We ran SevenNet-0 (machine-learned potential) on NiV₂Si₂ (P4/mbm, tetragonal) and found that its elastic constant C44 is 88.77 GPa, its Poisson's ratio (Hill average) is 0.347, its longitudinal speed of sound in a polycrystal is 7.294 km/s, its transverse speed of sound in a polycrystal is 3.529 km/s and its elastic Debye temperature is 507.5 K.

When InGaNSb (P3m1, trigonal) is calculated with SevenNet-l3i5 (machine-learned potential), the elastic constant C44 is 13.42 GPa, the Poisson's ratio (Hill average) is 0.379, the longitudinal speed of sound in a polycrystal is 3.579 km/s, the transverse speed of sound in a polycrystal is 1.583 km/s and the elastic Debye temperature is 187.8 K.

When Ga₄SbN₃ (P6₃mc, hexagonal) is calculated with PET-OMat-S (machine-learned potential), the elastic constant C44 is 49.56 GPa, the Poisson's ratio (Hill average) is 0.378, the longitudinal speed of sound in a polycrystal is 4.626 km/s, the transverse speed of sound in a polycrystal is 2.049 km/s and the elastic Debye temperature is 275.7 K.

We ran MACE-MPA-0 (machine-learned potential) on Zr₄NbN₄ (I4/m, tetragonal) and found that its elastic constant C44 is 90.86 GPa, its Poisson's ratio (Hill average) is 0.294, its longitudinal speed of sound in a polycrystal is 6.960 km/s, its transverse speed of sound in a polycrystal is 3.759 km/s and its elastic Debye temperature is 529.6 K.

We ran SevenNet-0 (machine-learned potential) on ZnGd3O (R-3m) (on the lattice of MgGd3O) and found that its elastic constant C44 is 28.21 GPa, its Poisson's ratio (Hill average) is 0.253, its longitudinal speed of sound in a polycrystal is 3.067 km/s, its transverse speed of sound in a polycrystal is 1.764 km/s and its elastic Debye temperature is 204.0 K.

We ran SevenNet-0 (machine-learned potential) on CuAuSn₆ (R3̄, rhombohedral) and found that its elastic constant C44 is 11.87 GPa, its Poisson's ratio (Hill average) is 0.414, its longitudinal speed of sound in a polycrystal is 2.953 km/s, its transverse speed of sound in a polycrystal is 1.130 km/s and its elastic Debye temperature is 130.4 K.

When Ta5Mn4Ir (P4/mmm) is calculated with MACE-MPA-0 (machine-learned potential), the elastic constant C44 is 96.90 GPa, the Poisson's ratio (Hill average) is 0.347, the longitudinal speed of sound in a polycrystal is 4.726 km/s, the transverse speed of sound in a polycrystal is 2.290 km/s and the elastic Debye temperature is 312.5 K.

When Al₄Co₅ (I4/mmm, tetragonal) is calculated with r2SCAN (remark: doubtful: the cell is unstable against strain in DFT), the elastic constant C44 is 138.8 GPa, the Poisson's ratio (Hill average) is 0.247, the longitudinal speed of sound in a polycrystal is 6.804 km/s, the transverse speed of sound in a polycrystal is 3.942 km/s and the elastic Debye temperature is 568.9 K.

When Mg₃LiAg₂ (P4/mmm, tetragonal) is calculated with SevenNet-0 (machine-learned potential), the elastic constant C44 is 25.21 GPa and the Poisson's ratio (Hill average) is 0.359.

When Pb₄SnSe₂Te₃ (R3̄m, rhombohedral) is calculated with PET-OMat-S (machine-learned potential), the elastic constant C44 is 32.44 GPa, the Poisson's ratio (Hill average) is 0.292, the longitudinal speed of sound in a polycrystal is 2.954 km/s, the transverse speed of sound in a polycrystal is 1.601 km/s and the elastic Debye temperature is 166.3 K.

We ran PET-MAD-S 1.6 (machine-learned potential) on Ga3PAsSb (P3m1) (P3m1 order with 25% unlike pairs) and found that its elastic constant C44 is 34.41 GPa, its highest zone-centre vibration of the computed cell is 360.9 cm⁻¹, its energy relative to the P3m1 order with 33% unlike pairs is 1.882 meV/atom, its Poisson's ratio (Hill average) is 0.243, its Vickers hardness (empirical estimate) is 5.753 GPa and its longitudinal speed of sound in a polycrystal is 4.707 km/s.

We ran MACE-MPA-0 (machine-learned potential) on Ba₆Bi₃N₂ (I4/mmm, tetragonal) and found that its elastic constant C44 is 11.31 GPa, its Poisson's ratio (Hill average) is 0.210, its longitudinal speed of sound in a polycrystal is 2.414 km/s, its transverse speed of sound in a polycrystal is 1.463 km/s and its elastic Debye temperature is 139.7 K.

When Sc₃RuIr₂In₃ (P6̄2m, hexagonal) is calculated with PET-OMAD-S (machine-learned potential), the elastic constant C44 is 59.41 GPa, the Poisson's ratio (Hill average) is 0.359, the longitudinal speed of sound in a polycrystal is 4.324 km/s, the transverse speed of sound in a polycrystal is 2.029 km/s and the elastic Debye temperature is 259.1 K.

When ZrMnRhGe (F4̄3m, cubic) is calculated with r2SCAN, the elastic constant C44 is 84.04 GPa, the Poisson's ratio (Hill average) is 0.304, the longitudinal speed of sound in a polycrystal is 5.886 km/s, the transverse speed of sound in a polycrystal is 3.122 km/s and the elastic Debye temperature is 424.6 K.

When Hg3Zn3SeTe5 (P3m1) is calculated with PET-MAD-S 1.6 (machine-learned potential), the elastic constant C44 is 15.36 GPa, the Poisson's ratio (Hill average) is 0.325, the longitudinal speed of sound in a polycrystal is 3.139 km/s, the transverse speed of sound in a polycrystal is 1.600 km/s and the elastic Debye temperature is 170.0 K.

When Nb6MoPd (I4/mmm) is calculated with MACE-MPA-0 (machine-learned potential), the elastic constant C44 is 38.71 GPa, the Poisson's ratio (Hill average) is 0.391, the longitudinal speed of sound in a polycrystal is 5.501 km/s, the transverse speed of sound in a polycrystal is 2.326 km/s and the elastic Debye temperature is 302.1 K.

When Ta₄MgC₂As (P6̄m2, hexagonal) is calculated with PET-OMat-S (machine-learned potential), the elastic constant C44 is 84.99 GPa, the Poisson's ratio (Hill average) is 0.230, the longitudinal speed of sound in a polycrystal is 4.771 km/s, the transverse speed of sound in a polycrystal is 2.825 km/s and the elastic Debye temperature is 375.1 K.

When Ti₄AuAsC₂ (P6̄m2, hexagonal) is calculated with MACE-MPA-0 (machine-learned potential), the elastic constant C44 is 49.83 GPa, the Poisson's ratio (Hill average) is 0.329, the longitudinal speed of sound in a polycrystal is 5.396 km/s, the transverse speed of sound in a polycrystal is 2.725 km/s and the elastic Debye temperature is 380.7 K.

When Mn₂Co₄SiGe (P4/mmm, tetragonal) is calculated with SevenNet-0 (machine-learned potential), the elastic constant C44 is 80.81 GPa, the Poisson's ratio (Hill average) is 0.403, the longitudinal speed of sound in a polycrystal is 5.499 km/s, the transverse speed of sound in a polycrystal is 2.215 km/s and the elastic Debye temperature is 331.4 K.

When LaH2Br (R-3m) is calculated with PET-OMAD-S+D3(BJ) (machine-learned potential), the elastic constant C44 is 13.04 GPa and the Poisson's ratio (Hill average) is 0.296.

We ran PBEsol on MgB₂Te₄ (I4/m, tetragonal) and found that its elastic constant C44 is 8.79 GPa, its Poisson's ratio (Hill average) is 0.266, its longitudinal speed of sound in a polycrystal is 3.046 km/s, its transverse speed of sound in a polycrystal is 1.722 km/s and its elastic Debye temperature is 194.6 K.

When Pt₃Fe₄ (R3, rhombohedral) is calculated with PET-OMat-S (machine-learned potential), the elastic constant C44 is 47.52 GPa, the Poisson's ratio (Hill average) is 0.351, the longitudinal speed of sound in a polycrystal is 4.156 km/s, the transverse speed of sound in a polycrystal is 1.991 km/s and the elastic Debye temperature is 278.2 K.

When Ga₅Bi₂AsSb₂ (I4̄m2, tetragonal) is calculated with PET-OMat-S (machine-learned potential), the elastic constant C44 is 33.53 GPa, the Poisson's ratio (Hill average) is 0.240, the longitudinal speed of sound in a polycrystal is 3.551 km/s, the transverse speed of sound in a polycrystal is 2.078 km/s and the elastic Debye temperature is 220.4 K.

We ran MACE-MPA-0 (machine-learned potential) on TiSn2O6 (P-31m) (on the lattice of ZrSn2O6) and found that its elastic constant C44 is 95.76 GPa, its Poisson's ratio (Hill average) is 0.236, its longitudinal speed of sound in a polycrystal is 6.417 km/s, its transverse speed of sound in a polycrystal is 3.769 km/s and its elastic Debye temperature is 533.1 K.